Calculated properties

[r2SCAN ΔSCF] amorphous InZnO_x (In/Zn = 2/1), O atom (neighbours Zn at 2.05 Å (which has 4 O), In at 2.10 Å (5 O), In at 2.30 Å (6 O), In at 2.35 Å (6 O); 3.59 Å from the defect) at interstitial H (charge -1; as H on metal; nearest metals Zn at 1.6 Å, Zn at 1.7 Å, In at 3.0 Å, Zn at 3.3 Å and In at 3.4 Å) (remark: not checked against measurements; a learned potential made the glass; usually not the lowest form at this charge; without the cell's charged background, about 0.2 eV higher per unit of positive charge): O 1s BE shift vs. mean O BE of the defect-free film = 0.08 eV
[PBEsol ΔSCF on r2SCAN geometries] bixbyite In2O3 (Ia-3), C on O's site next to Ge on In's site, charge +3, on the In site with 6 O at 2.13 to 2.23 Å, atom: O with 1 C at 1.30 Å and 1 In at 2.19 Å, 1.3 Å from the defect (remark: such values missed their lab check): O 1s core-level shift relative to the perfect crystal = 3.63 eV
[RPBE ΔSCF on r2SCAN+rVV10 geometries] pristine Rh(111), O atom (bonded to 2 O, and to Rh of the surface) of intact adsorbed O3, adsorbate coverage of 1.01 per nm² (remark: not checked against measurements; at best metastable, as a reacted form is lower): core-level O 1s binding-energy shift (relative to O bonded to 2 O in gaseous O3, after adding the adsorbate-free surface's work function) = -9.07 eV
[HSE06 ΔSCF on r2SCAN geometries] alpha-aluminium oxide (R-3c), hydrogen–zirconium complex (Hᵢ–Zr_Al), charge 0, atom: O with 3 Al at 1.85 to 1.95 Å and 1 Zr at 2.02 Å, 2.0 Å from the defect (remark: such values missed their lab check): O 1s core-level shift relative to the perfect crystal = -0.02 eV
[HSE06 ΔSCF] a-Al₂O₃/bixbyite In₂O₃(001), mean line of the regular O atoms inside the amorphous Al2O3 in a stack (remark: one small model of the interface; includes this model's interface dipole): core-level O 1s binding-energy shift (relative to the mean line inside the bixbyite In2O3) = 1.03 eV
[LAK ΔSCF on r2SCAN geometries] amorphous InGaO_x (In/Ga = 2/1), O atom (neighbours Ga at 1.90 Å (which has 5 O), Ga at 1.99 Å (4 O), In at 2.13 Å (6 O), In at 2.43 Å (6 O); 2.79 Å from the defect) at an O vacancy (charge +2; the missing O was bonded to 1 In and 2 Ga; nearest metals Ga at 2.3 Å, Ga at 2.4 Å, In at 2.4 Å, Ga at 3.1 Å and Ga at 3.1 Å) (remark: not checked against measurements; a learned potential made the glass; the structure isn't a minimum in HSE06; includes a lasting rearrangement of the glass; without the cell's charged background, about 0.2 eV higher per unit of positive charge): O 1s BE shift vs. mean O BE of the defect-free film = 0.56 eV
[PBEsol ΔSCF on r2SCAN+rVV10 geometries] hydroxyl-covered monoclinic HfO₂(-111) with OH densities of 2.3 nm⁻² (terminal) and 2.3 nm⁻² (bridging), O atom (in C9H17HfN2O3; bonded to O and C) of the adsorbed product of the step O-Hf(C5H5)(NMe2)2* + O3 → O-Hf(C5H5)(NMe2)(NMeCH2-OOOH)* (earlier: HfCp(NMe2)3 binds at O-H and loses NMe2 as HNMe2), adsorbate coverage of 0.76 per nm² (remark: not checked against measurements; the product may have lower forms; less sure, as electrons probably drifted into a level that the hole pulls down): O 1s core-level shift (CLS) from O bonded to O in the free O₃ molecule = -3.06 eV
[r2SCAN ΔSCF on r2SCAN+rVV10 geometries] hydroxylated MgO(111) surface with 13.1 bridging OH groups per nm², O atom (in ClMoO2; bonded to Mo; accepting an H bond from O; one of 2 alike) of the adsorbed product of the step O-H* + MoO2Cl2 → O-MoO2Cl* + HCl, adsorbate coverage of 1.09 per nm² (remark: not checked against measurements; the product may have lower forms; less sure, as electrons probably drifted into a level that the hole pulls down): O 1s CLS vs. Mo-bonded O in gas-phase MoO₂Cl₂ = -5.10 eV, electronic relaxation part of the oxygen 1s XPS shift, referenced to O attached to Mo in MoO₂Cl₂ vapour = -1.15 eV
[r2SCAN ΔSCF] amorphous InZnO_x (In/Zn = 1/1), O atom (of those within 4 Å) whose 1s level changes most at an O vacancy (charge +2) (remark: not checked against measurements; a learned potential made the glass; without the cell's charged background, about 0.2 eV higher per unit of positive charge; some sites aren't minima in HSE06; some sites include a lasting rearrangement of the glass): O 1s core-level shift (CLS) averaged over 16 sites and referenced to the mean O binding energy in the defect-free film = 0.27 eV, lowest O 1s core-level shift among 16 sites, relative to the mean O 1s binding energy of the defect-free film = -0.66 eV, O 1s core-level binding energy shift relative to the O average in the defect-free film (maximum over 16 sites) = 1.23 eV, average O 1s binding energy of the 6 sites bonded to 2 In and 2 Zn minus the average for O in the defect-free film = 0.35 eV, average O 1s binding energy of the 4 sites bonded to 3 In and 1 Zn minus the average for O in the defect-free film = 0.35 eV
[r2SCAN ΔSCF] amorphous InGaO_x (In/Ga = 1/5), O atom (of a hydroxyl; neighbours Ga at 1.86 Å (which has 4 O), Ga at 1.96 Å (5 O); H at 0.982 Å; 0.98 Å from the defect) at interstitial H (charge +1; as a hydroxyl; nearest metals Ga at 2.3 Å, Ga at 2.4 Å, Ga at 2.5 Å, Ga at 2.8 Å and Ga at 3.4 Å) (remark: a learned potential made the glass; includes a lasting rearrangement of the glass; without the cell's charged background, about 0.2 eV higher per unit of positive charge): O 1s BE shift vs. mean O BE of the defect-free film = 1.36 eV
[PBEsol ΔSCF on HSE06 geometries] HfO₂/SiO₂/Si(001) stack with Al doping in the dielectric, O atom (bonded to 2 Si at 1.62 to 1.64 Å with an angle of 157°; 2.1 Å into the amorphous SiO2 from the Si/SiO2 interface at the channel's lower face) in a stack (remark: atoms' shifts narrowly missed their lab check; one small model of the interface): O 1s binding energy minus its mean inside the amorphous SiO₂ on the top side of the channel = 0.06 eV, O 1s ΔBE (initial-state part, ref. mean BE inside a-SiO₂ on the top side of the channel) = 0.34 eV, O 1s BE shift due to final-state effects, relative to the average line inside the amorphous SiO₂ layer on the upper side of the channel = -0.28 eV
[HSE06 ΔSCF on r2SCAN geometries] α-quartz silicon dioxide (P3₂21), nitrogen–arsenic complex (NO–AsSi), charge 0, atom: O with 1 Si at 1.64 Å and 1 As at 1.72 Å, 1.7 Å from the defect (remark: such values missed their lab check): O 1s core-level shift relative to the perfect crystal = 0.25 eV
[HSE06 ΔSCF on r2SCAN geometries] amorphous In-Ga-Zn oxide (In:Ga:Zn = 3:1:2), O atom (neighbours Ga at 1.87 Å (which has 4 O), Zn at 2.19 Å (4 O), In at 2.31 Å (5 O), In at 2.35 Å (5 O); 2.79 Å from the defect) at an O vacancy (charge +2; the missing O was bonded to 3 In and 1 Zn; nearest metals In at 2.4 Å, In at 2.4 Å, In at 2.4 Å, Zn at 2.9 Å and In at 3.2 Å) (remark: not checked against measurements; a learned potential made the glass; without the cell's charged background, about 0.2 eV higher per unit of positive charge): O 1s BE shift vs. mean O BE of the defect-free film = 0.30 eV
[PBEsol ΔSCF on r2SCAN geometries] cubic yttrium(III) oxide (Ia-3), oxygen–oxygen complex (Oᵢ–Oᵢ), charge -2, atom: O with 4 Y at 2.16 to 2.23 Å and 6 O at 2.61 to 2.70 Å, part of the defect (remark: such values missed their lab check): O 1s core-level shift relative to the perfect crystal = -1.20 eV
[HSE06 ΔSCF on r2SCAN geometries] amorphous InGaO_x (In/Ga = 3/1), O atom (neighbours Ga at 1.85 Å (which has 4 O), In at 2.12 Å (4 O), In at 2.17 Å (6 O)), pristine, quenched model 2 (remark: not checked against measurements; a learned potential made the glass): O 1s BE shift vs. mean O BE of the defect-free film = 0.37 eV
[r2SCAN ΔSCF] amorphous phase of In-Ga-Zn-O with 1:3:6 cation stoichiometry, O atom (of a hydroxyl; neighbours Zn at 1.93 Å (which has 4 O), Zn at 1.98 Å (4 O); H at 0.980 Å; 0.98 Å from the defect) at interstitial H (charge -1; as a hydroxyl; nearest metals Zn at 2.4 Å, Zn at 2.5 Å, Zn at 2.6 Å, Ga at 2.6 Å and Zn at 3.0 Å) (remark: a learned potential made the glass; metals trap two of the electrons, and in HSE06 such forms are almost never as stable as charge +1; includes a lasting rearrangement of the glass; without the cell's charged background, about 0.2 eV higher per unit of positive charge): O 1s BE shift vs. mean O BE of the defect-free film = 0.88 eV